Simulation summary

compound; case; functional; remark; result
Ge–Si oxidation reaction between HO2⁻ and the GeH2(SiH3)–SiH3 molecular cluster model of SiGe in aqueous solution; explicit solvation by 2 extra waters, 1 molar etchant, oxidation in more than one elementary step; DLPNO-CCSD(T)/CBS//B3LYP-D4 plus ωB97M-V/SMD solvation; "this method missed its lab check; ωB97M-V's barriers for Ge and SiGe are far above those from measured etch rates"; "Gibbs free energy of activation ΔG‡ at 25 °C for the greatest climb from the reactants or any previously reached minimum 39.7 kJ/mol; log10 of the Eyring rate constant per bond (s⁻¹) at 25 °C and 1 M etchant 5.8"
Si nitride Si-N bond cleavage by H3PO4 + H3O⁺ (Si(NH2)2F-NHSiH3 cluster, water as solvent); 1 M pre-complexed etchant, +3 explicit H2O, associative route; ωB97M-V/SMD//B3LYP-D4; "this method missed its lab check; probably overstates the barrier, as another protonated group would leave first; ωB97M-V's Si-N barriers are far below those from measured etch rates"; "Gibbs free energy of activation ΔG‡ at 25 °C for the greatest climb from the reactants or any previously reached minimum 45.7 kJ/mol; per-bond log10 TST rate (rate in s⁻¹) for 1 M preassociated etchant at T = 25 °C 4.8"
aqueous cleavage of the Si-Si bond of SiF-Si at a corner of a ten-atom cage cut from silicon and capped with H, as on a (111) face (a cluster model of silicon) by water; associative mechanism, in pure water, 3 extra water molecules treated explicitly; ωB97M-V/SMD//B3LYP-D4; "this method missed its lab check; a lower path may exist"; "Gibbs free energy of activation ΔG‡ at 25 °C for the greatest climb from the reactants or any previously reached minimum 101.6 kJ/mol; per-bond log10 TST rate (rate in s⁻¹) in water alone at T = 25 °C -5.0"
the aqueous cleavage of the Ge-Si bond of GeH2(OH)-SiH3 (a cluster model of SiGe) by water; 3 further explicit waters, in pure water, an alternative to the lowest path found, direct path with no adduct; DLPNO-CCSD(T)/CBS//B3LYP-D4 plus ωB97M-V/SMD solvation; "this method missed its lab check; ωB97M-V's barriers for Ge and SiGe are far above those from measured etch rates"; Gibbs free energy of activation ΔG‡ at 25 °C for the greatest climb from the reactants or any previously reached minimum 183.7 kJ/mol
Si-N bond breaking by H2O (aqueous, Si3N4 cluster model Si(NH2)2F-NHSiH3); associative mechanism, in pure water, 6 extra water molecules treated explicitly; LC-ωPBE-D3(BJ)/SMD//B3LYP-D4; "this method missed its lab check; ωB97M-V's Si-N barriers are far below those from measured etch rates"; "Gibbs free energy of activation ΔG‡ at 25 °C for the greatest climb from the reactants or any previously reached minimum 55.9 kJ/mol; per-bond log10 TST rate (rate in s⁻¹) in water alone at T = 25 °C 3.0"
Al–N bond cleavage in Al(OH)2(H2O)-NHAl(OH)2(H2O) (a cluster model of AlN) by H2PO4⁻ in aqueous solution; 3 added explicit waters, c(etchant) = 1 mol/L, via initial addition of the new group to the metal; PBE0-D3(BJ)/SMD//B3LYP-D4; "this method missed its lab check; the metal has fewer neighbors than in many solids, so may react far more easily than its film; the metal may hold too few waters; ωB97M-V's barriers on metals are below measured ones; forms with a further bridge, which can be much lower, were left out"; "Gibbs free energy of activation ΔG‡ at 25 °C for the greatest climb from the reactants or any previously reached minimum 43.4 kJ/mol; log10 of the Eyring rate constant per bond (s⁻¹) at 25 °C and 1 M etchant 5.2"
NH3-assisted hydrolysis of the Si–N bond in the silicon nitride cluster model Si(NHSiH3)2F-NHSiH3 in aqueous solution; associative attack at 1 molar etchant, with 3 more water molecules included explicitly; r²SCAN-D4/SMD//B3LYP-D4; "this method missed its lab check; a lower path may exist; ωB97M-V's Si-N barriers are far below those from measured etch rates"; "Gibbs free energy of activation ΔG‡ at 25 °C for the greatest climb from the reactants or any previously reached minimum 44.7 kJ/mol; log10 of the Eyring rate constant per bond (s⁻¹) at 25 °C and 1 M etchant 5.0"
the aqueous cleavage of the Si-O bond of Si(OH)3-OB(OH)2 (a cluster model of borosilicate glass) by HF2⁻; 3 further explicit waters, etchant at 1 mol/L, an alternative to the lowest path found, associative path; PBE0-D3(BJ)/SMD//B3LYP-D4; this method missed its lab check; Gibbs free energy of activation ΔG‡ at 25 °C for the greatest climb from the reactants or any previously reached minimum 36.6 kJ/mol
aqueous cleavage of the P-O bond of PO(OH)2-OSi(OH)3 (a cluster model of phosphosilicate glass) by water (helped by H3PO4); associative attack at 1 molar etchant, with 3 more water molecules included explicitly; PBE0-D3(BJ)/SMD//B3LYP-D4; this method missed its lab check; "Gibbs free energy of activation ΔG‡ at 25 °C for the greatest climb from the reactants or any previously reached minimum 108.5 kJ/mol; log10 of the Eyring rate constant per bond (s⁻¹) at 25 °C and 1 M etchant -6.2"
the aqueous cleavage of the Si-Si bond of SiH-Si across the dimer of a nine-atom cage cut from Si(100) and capped with H (a cluster model of silicon) by water; 3 further explicit waters, in pure water, direct path with no adduct; PBE0-D3(BJ)/SMD//B3LYP-D4; this method missed its lab check; "Gibbs free energy of activation ΔG‡ at 25 °C for the greatest climb from the reactants or any previously reached minimum 92.0 kJ/mol; per-bond log10 TST rate (rate in s⁻¹) in water alone at T = 25 °C -3.3"
aqueous cleavage of the In-O bond of In(OH)2(H2O)-OSn(OH)3 (a cluster model of an oxide of In, Ga, Zn or Sn, such as IGZO or ITO) by HCl; 1 M pre-complexed etchant, +3 explicit H2O, new metal-ligand bond forms first; ωB97M-V/SMD//B3LYP-D4; "this method missed its lab check; the metal has fewer neighbors than in many solids, so may react far more easily than its film; the metal may hold too few waters; ωB97M-V's barriers on metals are below measured ones; forms with a further bridge, which can be much lower, were left out"; "Gibbs free energy of activation ΔG‡ at 25 °C for the greatest climb from the reactants or any previously reached minimum 46.6 kJ/mol; per-bond log10 TST rate (rate in s⁻¹) for 1 M preassociated etchant at T = 25 °C 4.6"
reaction Si(OH)3-OHf(OH)3 + HF + H3O⁺ (aqueous Si–O cleavage, Hf silicate cluster model); 1 M pre-complexed etchant, +3 explicit H2O, associative route; PBE0-D3(BJ)/SMD//B3LYP-D4; "this method missed its lab check; the metal has fewer neighbors than in many solids, so may react far more easily than its film; the metal may hold too few waters; forms with a further bridge, which can be much lower, were left out"; "Gibbs free energy of activation ΔG‡ at 25 °C for the greatest climb from the reactants or any previously reached minimum 62.2 kJ/mol; per-bond log10 TST rate (rate in s⁻¹) for 1 M preassociated etchant at T = 25 °C 1.9"
Si–O bond-breaking reaction of water with SiF3-OSi(OH)3 (a cluster mimicking SiO2) promoted by H2PO4⁻(aq); 3 added explicit waters, c(etchant) = 1 mol/L, associative path instead of the lowest path located; ωB97M-V/C-PCM//B3LYP-D4; "this method missed its lab check; the vibrations don't confirm a saddle"; Gibbs free energy of activation ΔG‡ at 25 °C for the greatest climb from the reactants or any previously reached minimum 53.7 kJ/mol
Si–O bond cleavage in Si(OSiH3)3-OSiH3 (a cluster model of SiO2) by HF2⁻ in aqueous solution; associative attack at 1 molar etchant, with 3 more water molecules included explicitly; PBE0-D3(BJ)/SMD//B3LYP-D4; this method missed its lab check; "Gibbs free energy of activation ΔG‡ at 25 °C for the greatest climb from the reactants or any previously reached minimum 64.8 kJ/mol; log10 of the Eyring rate constant per bond (s⁻¹) at 25 °C and 1 M etchant 1.4"
aqueous cleavage of the Si-O bond of Si(OH)2-O in the ring Si(OH)2O(SiH2O)4 (a cluster model of SiO2) by F⁻; associative attack at 1 molar etchant, with 3 more water molecules included explicitly; LC-ωPBE-D3(BJ)/SMD//B3LYP-D4; this method missed its lab check; "Gibbs free energy of activation ΔG‡ at 25 °C for the greatest climb from the reactants or any previously reached minimum 65.4 kJ/mol; log10 of the Eyring rate constant per bond (s⁻¹) at 25 °C and 1 M etchant 1.3"
the aqueous cleavage of the Si-Cl bond of SiH2(SiH3)-Cl (a cluster model of silicon after a halogen's etch) by water; 3 further explicit waters, in pure water, associative path; ωB97M-V/SMD//B3LYP-D4; "this method missed its lab check; rough, as its top isn't a saddle"; "Gibbs free energy of activation ΔG‡ at 25 °C for the greatest climb from the reactants or any previously reached minimum 23.6 kJ/mol; per-bond log10 TST rate (rate in s⁻¹) in water alone at T = 25 °C 8.7"
aqueous oxidation of the Si-Si bond of Si(SiH3)(CH3)(OH)-SiH3 (a cluster model of silicon with carbon) by HO2⁻; explicit solvation by 3 extra waters, 1 molar etchant, oxidation in more than one elementary step; ωB97M-V/C-PCM//B3LYP-D4; this method missed its lab check; "Gibbs free energy of activation ΔG‡ at 25 °C for the greatest climb from the reactants or any previously reached minimum 37.7 kJ/mol; log10 of the Eyring rate constant per bond (s⁻¹) at 25 °C and 1 M etchant 6.2"
oxidative attack of Cl2 on the Si–Si bond of Si(OH)3–SiH3 (a cluster representing silicon) in water; 3 extra explicit waters, c(etchant) = 1 mol/L, oxidation in one step; r²SCAN-D4/SMD//B3LYP-D4; this method missed its lab check; "Gibbs free energy of activation ΔG‡ at 25 °C for the greatest climb from the reactants or any previously reached minimum 44.2 kJ/mol; log10 of the Eyring rate constant per bond (s⁻¹) at 25 °C and 1 M etchant 5.0"
the aqueous cleavage of the Hf-O bond of HfF3-OSi(OH)3 (a cluster model of a silicate of Hf) by HF; 3 further explicit waters, etchant at 1 mol/L, an alternative to the lowest path found, a path on which the metal first binds the new group; ωB97M-V/SMD//B3LYP-D4; "this method missed its lab check; the metal has fewer neighbors than in many solids, so may react far more easily than its film; the metal may hold too few waters; ωB97M-V's barriers on metals are below measured ones; forms with a further bridge, which can be much lower, were left out"; Gibbs free energy of activation ΔG‡ at 25 °C for the greatest climb from the reactants or any previously reached minimum 50.2 kJ/mol
aqueous Ge(GeH3)(SiH3)(OH)-SiH3 + HF reaction (Ge–Si cleavage, SiGe cluster model); 3 more waters included explicitly, 1 mol dm⁻³ etchant, proceeds directly with no adduct; r²SCAN-D4/SMD//B3LYP-D4; "this method missed its lab check; ωB97M-V's barriers for Ge and SiGe are far above those from measured etch rates"; "Gibbs free energy of activation ΔG‡ at 25 °C for the greatest climb from the reactants or any previously reached minimum 146.6 kJ/mol; log10 of the Eyring rate constant per bond (s⁻¹) at 25 °C and 1 M etchant -12.9"
oxidative attack of H2O2 on the Si–Si bond of SiH2(SiH3)–SiH3 (a cluster representing silicon) in water; 3 further explicit waters, etchant at 1 mol/L, a second alternative to the lowest path found, one-step oxidation; r²SCAN-D4/SMD//B3LYP-D4; this method missed its lab check; Gibbs free energy of activation ΔG‡ at 25 °C for the greatest climb from the reactants or any previously reached minimum 87.6 kJ/mol
aqueous etch step in which HF breaks the Si-N bond of Si(OH)2-NH in silicon nitride modeled as the ring cluster Si(OH)2NH(SiH2NH)2; associative attack at 1 molar etchant, with 3 more water molecules included explicitly; PBE0-D3(BJ)/SMD//B3LYP-D4; "this method missed its lab check; ωB97M-V's Si-N barriers are far below those from measured etch rates"; "Gibbs free energy of activation ΔG‡ at 25 °C for the greatest climb from the reactants or any previously reached minimum 44.6 kJ/mol; log10 of the Eyring rate constant per bond (s⁻¹) at 25 °C and 1 M etchant 5.0"
the aqueous cleavage of the Al-N bond of Al(OH)2(H2O)-NHAl(OH)2(H2O) (a cluster model of AlN) by HBr; 3 further explicit waters, etchant at 1 mol/L, its parts already together, direct path with no adduct; r²SCAN-D4/SMD//B3LYP-D4; "this method missed its lab check; the metal has fewer neighbors than in many solids, so may react far more easily than its film; the metal may hold too few waters; ωB97M-V's barriers on metals are below measured ones; forms with a further bridge, which can be much lower, were left out"; "Gibbs free energy of activation ΔG‡ at 25 °C for the greatest climb from the reactants or any previously reached minimum 69.3 kJ/mol; per-bond log10 TST rate (rate in s⁻¹) for 1 M preassociated etchant at T = 25 °C 0.7"
aqueous-phase Ge–H bond breaking induced by OH⁻ in the Ge(SiH3)2(OH)–H cluster representing SiGe; associative attack at 1 molar etchant, with 3 more water molecules included explicitly; PBE0-D3(BJ)/SMD//B3LYP-D4; "this method missed its lab check; rough, as its top isn't a saddle; ωB97M-V's barriers for Ge and SiGe are far above those from measured etch rates"; "Gibbs free energy of activation ΔG‡ at 25 °C for the greatest climb from the reactants or any previously reached minimum 100.9 kJ/mol; log10 of the Eyring rate constant per bond (s⁻¹) at 25 °C and 1 M etchant -4.9"
HCl-induced rupture of the Zn–O bond of Zn(OH)(H2O)2–OZn(OH)(H2O)2 in aqueous medium (cluster representing an oxide of In, Ga, Zn or Sn, like IGZO or ITO); 1 M pre-complexed etchant, +3 explicit H2O, new metal-ligand bond forms first; r²SCAN-D4/SMD//B3LYP-D4; "this method missed its lab check; the metal has fewer neighbors than in many solids, so may react far more easily than its film; the metal may hold too few waters; ωB97M-V's barriers on metals are below measured ones; forms with a further bridge, which can be much lower, were left out"; "Gibbs free energy of activation ΔG‡ at 25 °C for the greatest climb from the reactants or any previously reached minimum 43.3 kJ/mol; per-bond log10 TST rate (rate in s⁻¹) for 1 M preassociated etchant at T = 25 °C 5.2"
the aqueous cleavage of the Ge-Si bond of Ge(SiH3)(OH)2-SiH3 (a cluster model of SiGe) by F⁻; 6 further explicit waters, etchant at 1 mol/L, direct path with no adduct; r²SCAN-D4/SMD//B3LYP-D4; "this method missed its lab check; ωB97M-V's barriers for Ge and SiGe are far above those from measured etch rates"; "Gibbs free energy of activation ΔG‡ at 25 °C for the greatest climb from the reactants or any previously reached minimum 123.9 kJ/mol; log10 of the Eyring rate constant per bond (s⁻¹) at 25 °C and 1 M etchant -8.9"
aqueous Si-Br bond breaking on post-halogen-etch Si (Si(SiH3)3-Br cluster) with HF as the attacking species; associative attack at 1 molar etchant, with 2 more water molecules included explicitly; r²SCAN-D4/SMD//B3LYP-D4; this method missed its lab check; "Gibbs free energy of activation ΔG‡ at 25 °C for the greatest climb from the reactants or any previously reached minimum 45.9 kJ/mol; log10 of the Eyring rate constant per bond (s⁻¹) at 25 °C and 1 M etchant 4.8"
GeH2(OH)–TeGeH3 + H2O (aqueous Ge–Te cleavage, GeTe cluster model); model with 3 extra explicit waters, reacting directly in pure water without forming an adduct; PBE0-D3(BJ)/SMD//B3LYP-D4; this method missed its lab check; "Gibbs free energy of activation ΔG‡ at 25 °C for the greatest climb from the reactants or any previously reached minimum 60.8 kJ/mol; per-bond log10 TST rate (rate in s⁻¹) in water alone at T = 25 °C 2.1"
silicon–hydrogen bond cleavage by the OH⁻ ion in water for silicon modeled as a Si(SiH3)F2-H cluster; 3 added explicit waters, c(etchant) = 1 mol/L, associative path instead of the lowest path located; LC-ωPBE-D3(BJ)/SMD//B3LYP-D4; "this method missed its lab check; rough, as a constrained structure stands in for a saddle"; Gibbs free energy of activation ΔG‡ at 25 °C for the greatest climb from the reactants or any previously reached minimum 79.3 kJ/mol
the aqueous cleavage of the Ga-N bond of Ga(OH)2(H2O)-NHGa(OH)2(H2O) (a cluster model of GaN) by HF2⁻ with NH4⁺; 3 further explicit waters, etchant at 1 mol/L, its parts already together, a path on which the metal first binds the new group; ωB97M-V/C-PCM//B3LYP-D4; "this method missed its lab check; the metal has fewer neighbors than in many solids, so may react far more easily than its film; the metal may hold too few waters; ωB97M-V's barriers on metals are below measured ones; forms with a further bridge, which can be much lower, were left out"; "ΔG‡ at 25 °C (maximum rise in G from the reactants or any prior on- or off-path minimum) 57.0 kJ/mol; per-bond log10 TST rate (rate in s⁻¹) for 1 M preassociated etchant at T = 25 °C 2.8"
Si–O bond cleavage in Si(OH)3-OSi(OH)3 (a cluster model of SiO2) by OH⁻ in aqueous solution; associative attack at 1 molar etchant, with 2 more water molecules included explicitly; ωB97M-V/SMD//B3LYP-D4; this method missed its lab check; "Gibbs free energy of activation ΔG‡ at 25 °C for the greatest climb from the reactants or any previously reached minimum 44.0 kJ/mol; log10 of the Eyring rate constant per bond (s⁻¹) at 25 °C and 1 M etchant 5.1"
Si-H cleavage by HF2⁻(aq) in Si(OH)F2-H; 3 added explicit waters, c(etchant) = 1 mol/L, associative path instead of the lowest path located; LC-ωPBE-D3(BJ)/SMD//B3LYP-D4; this method missed its lab check; Gibbs free energy of activation ΔG‡ at 25 °C for the greatest climb from the reactants or any previously reached minimum 54.9 kJ/mol